DFT results

SG4 predicts that Cu3Zn2Al in Cmmm (on the lattice of Au3Zn2Al) has an electronic density of states near the Fermi level (within about 0.2 eV) of 0.236 states/eV per atom.
DFT-LDA predicts that TaW4 in R-3m (+2% biaxial strain in the (11-20) plane, other dimensions held) has an electronic density of states near the Fermi level (within about 0.2 eV) of 0.405 states/eV per atom.
SevenNet-0 (machine-learned potential) predicts that Cu2Cd2SiGe in P-6m2 (remark: doubtful: it relaxed to a cell whose proportions differ from the given one's by over 8%) has a stiffness matrix element C11 of 114.5 GPa, a stiffness matrix element C12 of 103.6 GPa, a stiffness matrix element C13 of 63.34 GPa, a stiffness matrix element C33 of 76.75 GPa and a stiffness matrix element C44 of -2.48 GPa.
r2SCAN meta-GGA gives CaHOF in Pmn21 an ε∞ (isotropic average) of 2.334 and an orientationally averaged refractive index in the long-wavelength limit of 1.528.
HSE06 hybrid DFT gives TiVSi in P4/nmm (+2% uniaxial strain along [100]) a calculated VBM–CBM gap of 0.00 eV.
DFT-LDA gives YCuOS in R-3m (remark: doubtful) an effective mass of electrons of 0.34 m0.
CHGNet 0.3.0 (machine-learned potential) gives GaIn2Y2N5 in R-3m ((10-10) biaxial strain, ε∥ = -2.25%, ε⊥ = 0) a lowest zone-center optical phonon frequency (negative if imaginary) of -131.0 1/cm.
r2SCAN+D3(BJ) predicts that TiZrSe2Te2 in P3m1 has a mean atomic volume of 26.4 Å³ per atom.
DFT (PBEsol) predicts that MnSr2O3 in Immm (using the Sr2CuO3 cell parameters) has a net magnetic moment μ of 0.55 μ_B/atom.
HSE06+D3(BJ) gives SnZrS2Te2 in P3m1 ([11-20] axis strained uniaxially by -0.75%) an electronic density of states near the Fermi level (within about 0.2 eV) of 0.099 states/eV per atom, a ΔE vs. the undeformed cell of 0.301 meV/atom and a σ (uniaxial, tension positive) of -0.595 GPa.
DFT-LDA predicts that AlTi2Mo in Fm-3m has an electronic density of states near the Fermi level (within about 0.2 eV) of 0.728 states/eV per atom and an average electron speed at the Fermi level of 3.056 10⁵ m/s.
PBEsol+U predicts that Cu2GaAlSe4 in I-4 (on the lattice of Cu2GaAlS4) has a calculated VBM–CBM gap of 1.69 eV. Experiment gives unstrained CuAl0.5Ga0.5Se2 (alloy) a band gap of 2.21 eV (single crystal, 10 K, from A exciton series, wavelength-modulated reflectivity).
r2SCAN+D3(BJ) predicts that Ta2NbAsB2 in Amm2 (on the lattice of Ta2NbAsP2) has an electronic density of states near the Fermi level (within about 0.2 eV) of 0.660 states/eV per atom.
r2SCAN meta-GGA predicts that ZnTiO3 in P-1 (+2% biaxial strain in the (001) plane, other dimensions held) has a static dielectric constant ε0 of 30.5. In experiments on unstrained ZnTiO3 (R-3), the static permittivity is 20 (at 1 MHz).
HSE06 hybrid DFT gives In3Ga2P3Sb2 in R3m (+2% uniaxial strain along [1-100]) a mean atomic volume of 27.2 Å³ per atom.
AM05 predicts that C16 Zr2Ni in I4/mcm (+0.75% uniaxial strain along [110]) has an electronic density of states near the Fermi level (within about 0.2 eV) of 1.061 states/eV per atom.
DFT (PBEsol) predicts that Ga2InBSb4 in R3m has an electronic density of states near the Fermi level (within about 0.2 eV) of 0.083 states/eV per atom, a Voigt–Reuss–Hill shear modulus of 29.22 GPa, an E_Hill of 74.47 GPa, a stiffness matrix element C11 of 91.97 GPa, a stiffness matrix element C12 of 34.96 GPa and a stiffness matrix element C13 of 30.58 GPa.
HSE06 hybrid DFT predicts that RhV6Si in Pm-3 (remark: without LO-TO splitting) has a top zone-centre optical mode of 335 1/cm.
r2SCAN+D3(BJ) predicts that Au2NaKTe2 in Amm2 has an ε∞ (isotropic average) of 5.813 and an orientationally averaged refractive index in the long-wavelength limit of 2.411.
TM gives Bi2O2Te in I4/mmm (-0.8% (001) biaxial strain) a mean atomic volume of 19.8 Å³ per atom.
HISS gives InAuSc2 in P4/mmm (at 2 GPa) a calculated VBM–CBM gap of 0.00 eV.
SevenNet-0 (machine-learned potential) gives Ag2AcBSe2S2 in C2 a K0 of 54 GPa.
DFT (PBEsol) gives MgCa2N2 in C2/m ((001) biaxial strain, ε∥ = +1%, ε⊥ = 0) a calculated VBM–CBM gap of 0.17 eV.
DFT (PBEsol) gives B5N3Sb2 in Imm2 an electronic density of states near the Fermi level (within about 0.2 eV) of 0.151 states/eV per atom.